* sulfur in fcc copper at the (111)/(1̄1̄5)[11̄0] asymmetric tilt boundary (Σ = 9), preferred segregation site, areal solute density 1/1.00 nm⁻²: r²SCAN r_min(S–Cu) measured from the solute 2.37 angstrom, QTAIM charge of the S solute -0.77 e, V_Vor(S solute) 11.8 Å3
* S at the coherent interface of Cu(111) with two sheets of h-BN, most stable site, one solute atom per 0.66 nm², matched at 1:1 surface cells, rotated by 0°, BN strained by 0.7% and 0.7%: r2SCAN+rVV10 (remark: an idealized interface, with no sites tried inside the BN) r_min(S–Cu) measured from the solute 2.53 angstrom, r_min(S–N) measured from the solute 3.12 angstrom, r_min(S–B) measured from the solute 3.38 angstrom, QTAIM charge of the S solute -0.79 e, V_Vor(S solute) 14.4 Å3